First-principles data

r2SCAN+rVV10 run on zinc blende Al0.67Sc0.33N with Hf on 8.33% of the cation sites and C on 8.33% of the anion sites, stress-free, one quasi-random Al28Sc16Hf4C4N44 cell finished: mean Al charge state from Bader partitioning, positive for electron loss = 2.47 e, mean Sc charge state from Bader partitioning, positive for electron loss = 1.86 e, mean Hf charge state from Bader partitioning, positive for electron loss = 2.13 e, mean N charge state from Bader partitioning, positive for electron loss = -2.22 e, mean C charge state from Bader partitioning, positive for electron loss = -2.44 e
r2SCAN+rVV10 run on zinc blende Al0.75Sc0.25N with Zn on 4.17% of the cation sites and Zr on 4.17% of the cation sites, stress-free, one quasi-random Al32Sc12Zr2Zn2N48 cell finished: mean Al charge state from Bader partitioning, positive for electron loss = 2.48 e, mean Sc charge state from Bader partitioning, positive for electron loss = 1.86 e, mean Zn charge state from Bader partitioning, positive for electron loss = 1.05 e, mean Zr charge state from Bader partitioning, positive for electron loss = 2.27 e, mean N charge state from Bader partitioning, positive for electron loss = -2.26 e
r2SCAN+rVV10 run on wz-Al0.67Sc0.33N alloyed with P at an anion fraction of 4.17%, fully relaxed Al32Sc16P2N46 supercell, one special quasi-random structure finished: mean Al charge state from Bader partitioning, positive for electron loss = 2.48 e
r2SCAN+rVV10 run on AlN:Mg,Hf (16.7 and 16.7 cat%, respectively), layered hexagonal structure with the layers fixed flat, pinned to the wurtzite polymorph's (0001) surface mesh, biaxial in-plane strain of +3%, cation disorder from a single Al32Mg8Hf8N48 SQS finished: mean Al charge state from Bader partitioning, positive for electron loss = 2.52 e, mean Mg charge state from Bader partitioning, positive for electron loss = 1.70 e, mean Hf charge state from Bader partitioning, positive for electron loss = 2.33 e, mean N charge state from Bader partitioning, positive for electron loss = -2.35 e
r2SCAN+rVV10 run on layered hexagonal polymorph of Al0.67Sc0.33N (kept unbuckled) containing 4.17% zinc in its cation sublattice and 4.17% oxygen in its anion sublattice, fully relaxed Al30Sc16Zn2N46O2 supercell, one special quasi-random structure finished: mean Al charge state from Bader partitioning, positive for electron loss = 2.51 e, mean Sc charge state from Bader partitioning, positive for electron loss = 1.89 e, mean Zn charge state from Bader partitioning, positive for electron loss = 1.14 e, mean N charge state from Bader partitioning, positive for electron loss = -2.28 e, mean O charge state from Bader partitioning, positive for electron loss = -1.46 e
r2SCAN+rVV10 run on layered hexagonal (held flat) Al0.75Sc0.25N with O on 6.25% of the anion sites and compensating vacancies on 2.08% of the cation sites, clamped to the wurtzite phase's (0001) plane at -1% biaxial strain, one quasi-random Al35Sc12N45O3 cell finished: mean Al charge state from Bader partitioning, positive for electron loss = 2.52 e, mean Sc charge state from Bader partitioning, positive for electron loss = 1.86 e, mean N charge state from Bader partitioning, positive for electron loss = -2.35 e, mean O charge state from Bader partitioning, positive for electron loss = -1.60 e
r2SCAN+rVV10 run on layered hexagonal (held flat) Al0.75Sc0.25N with Ca on 8.33% of the cation sites and Hf on 8.33% of the cation sites, stress-free, one quasi-random Al28Sc12Hf4Ca4N48 cell finished: mean Al charge state from Bader partitioning, positive for electron loss = 2.50 e, mean Hf charge state from Bader partitioning, positive for electron loss = 2.35 e, mean Sc charge state from Bader partitioning, positive for electron loss = 1.89 e, mean Ca charge state from Bader partitioning, positive for electron loss = 1.40 e, mean N charge state from Bader partitioning, positive for electron loss = -2.24 e
r2SCAN+rVV10 run on nonpolar layered hexagonal AlN in which the layers are held flat and yttrium substitutes for 16.7% of all cations while occupying only alternate basal layers, σ = 0, Al40Y8N48 supercell finished: mean Al charge state from Bader partitioning, positive for electron loss = 2.50 e, mean Y charge state from Bader partitioning, positive for electron loss = 1.96 e, mean N charge state from Bader partitioning, positive for electron loss = -2.41 e
r2SCAN+rVV10 run on rocksalt AlN co-doped with 2.08% Ca on the cation sublattice and 2.08% O on the anion sublattice, fully relaxed Al47CaN47O supercell, one special quasi-random structure finished: mean Al charge state from Bader partitioning, positive for electron loss = 2.54 e, mean Ca charge state from Bader partitioning, positive for electron loss = 1.37 e, mean N charge state from Bader partitioning, positive for electron loss = -2.54 e, mean O charge state from Bader partitioning, positive for electron loss = -1.75 e
r2SCAN+rVV10 run on sphalerite-structure AlN:(B,La) with 12.5 at.% B and 12.5 at.% La relative to all cations, fully relaxed Al36B6La6N48 supercell, one special quasi-random structure finished: mean Al charge state from Bader partitioning, positive for electron loss = 2.48 e, mean La charge state from Bader partitioning, positive for electron loss = 1.81 e, mean B charge state from Bader partitioning, positive for electron loss = 2.23 e, mean N charge state from Bader partitioning, positive for electron loss = -2.37 e
r2SCAN+rVV10 run on rocksalt AlN co-doped with 8.33% Ti on the cation sublattice and 8.33% C on the anion sublattice, fully relaxed Al44Ti4C4N44 supercell, one special quasi-random structure finished: mean Al charge state from Bader partitioning, positive for electron loss = 2.54 e, mean Ti charge state from Bader partitioning, positive for electron loss = 2.00 e, mean N charge state from Bader partitioning, positive for electron loss = -2.48 e, mean C charge state from Bader partitioning, positive for electron loss = -2.59 e